gas-phase oxidative addition CuCp + HCl → CuHCpCl by PW6B95-D3(BJ)//ωB97X-D3(BJ) (remark: the same calculation in ωB97M-V missed its lab check on activation energies) -> enthalpy barrier at 298 K with respect to the free reactants on the triplet potential energy surface 138.2 kJ/mol
formation of Si(CH3)3 and CH4 from SiH(CH3)3 and CH3 via gas-phase abstraction by PW6B95-D3(BJ)//ωB97X-D3(BJ) (remark: the same calculation in ωB97M-V missed its lab check on activation energies) -> activation enthalpy at 298 K relative to the separated reactants on the doublet surface 25.3 kJ/mol
protonolysis reaction TaH2F3(g) + H2(g) → TaH3F2(g) + HF(g) by CCSD(T)//ωB97X-D3(BJ) (remark: the same calculation in ωB97M-V missed its lab check on activation energies; the saddle lies below the separated products; its basis overbinds saddles with such heavy atoms, so the barrier is probably too low) -> enthalpy of activation at 298 K (singlet pathway, from separated reactants) 136.5 kJ/mol
protonolysis reaction WCl4F2(g) + HF(g) → WCl3F3(g) + HCl(g) by PBE0-D3(BJ)//ωB97X-D3(BJ) (remark: the same calculation in ωB97M-V missed its lab check on activation energies) -> enthalpy of activation at 298 K (singlet pathway, from separated reactants) 65.6 kJ/mol
protonolysis reaction Ti(CH3O)I3(g) + CH3OH(g) → Ti(CH3O)2I2(g) + HI(g) by PW6B95-D3(BJ)//ωB97X-D3(BJ) (remark: the same calculation in ωB97M-V missed its lab check on activation energies) -> enthalpy of activation at 298 K (singlet pathway, from separated reactants) 15.3 kJ/mol
protonolysis reaction Ta(CH3)3Cl2(g) + HBr(g) → Ta(CH3)2BrCl2(g) + CH4(g) by ωB97M-V//ωB97X-D3(BJ) (remark: this method missed its lab check on activation energies) -> enthalpy of activation at 298 K (singlet pathway, from separated reactants) 28.9 kJ/mol
gas-phase protolysis Si(CH3)4 + CH3C(O)OH → Si(CH3)3(OC(CH3)(O)) + CH4 by PBE0-D3(BJ)//ωB97X-D3(BJ) (remark: the same calculation in ωB97M-V missed its lab check on activation energies) -> enthalpy of activation at 298 K (singlet pathway, from separated reactants) 159.1 kJ/mol
oxidative addition reaction RuH2(PF3)3 + CH3CH2I → RuH2(C2H5)I(PF3)3 in the gas phase by ωB97M-V//ωB97X-D3(BJ) (remark: this method missed its lab check on activation energies; backside and radical paths weren't searched) -> enthalpy of activation at 298 K (singlet pathway, from separated reactants) 70.1 kJ/mol
formation of SiH(CH2)(CH3)2 and CH4 from SiH(CH3)3 and CH3 via gas-phase abstraction by CCSD(T)//ωB97X-D3(BJ) (remark: the same calculation in ωB97M-V missed its lab check on activation energies) -> activation enthalpy at 298 K relative to the separated reactants on the doublet surface 52.8 kJ/mol
protonolysis reaction Al(CH3)2I(g) + HI(g) → Al(CH3)I2(g) + CH4(g) by r2SCAN-D4//ωB97X-D3(BJ) (remark: the same calculation in ωB97M-V missed its lab check on activation energies) -> enthalpy of activation at 298 K (singlet pathway, from separated reactants) -5.6 kJ/mol
gas-phase oxidative addition Ir(EtCp)(CO) + SiH4 → IrH(EtCp)(SiH3)(CO) by ωB97M-V//ωB97X-D3(BJ) (remark: this method missed its lab check on activation energies; strong spin-orbit coupling is left out) -> enthalpy barrier at 298 K with respect to the free reactants on the triplet potential energy surface 6.9 kJ/mol
gas-phase ligand-exchange reaction SiH3N(CH3)2 + TiCl4 → SiH2ClN(CH3)2 + TiHCl3 by PW6B95-D3(BJ)//ωB97X-D3(BJ) (remark: not checked against measurements; the saddle lies below the separated products) -> enthalpy of activation at 298 K (singlet pathway, from separated reactants) 32.7 kJ/mol
the gas-phase insertion GeH4 + SiF2 → GeH3SiHF2 by r2SCAN-D4//ωB97X-D3(BJ) (remark: the same calculation in ωB97M-V missed its lab check on activation energies) -> enthalpy of activation at 298 K (singlet pathway, from separated reactants) 101.7 kJ/mol
formation of Ga(CH2)(CH3)2 and CHF3 from Ga(CH3)3 and CF3 via gas-phase abstraction by ωB97M-V//ωB97X-D3(BJ) (remark: this method missed its lab check on activation energies) -> activation enthalpy at 298 K relative to the separated reactants on the doublet surface 28.5 kJ/mol
gas-phase reaction MoCp2 + Si(NH2)(OSiH3)3 → MoH(NHSi(OSiH3)3)Cp2, second reactant: a molecular model of an amino group on oxide; surface modeled: silicon oxynitride by r2SCAN-D4//ωB97X-D3(BJ) (remark: not checked against measurements) -> enthalpy barrier at 298 K with respect to the free reactants on the triplet potential energy surface 107.0 kJ/mol
gas-phase ligand-exchange reaction MoO2Br2 + Ga(CH3)3 → MoO2(CH3)Br + Ga(CH3)2Br by ωB97M-V//ωB97X-D3(BJ) (remark: not checked against measurements) -> enthalpy of activation at 298 K (singlet pathway, from separated reactants) 2.1 kJ/mol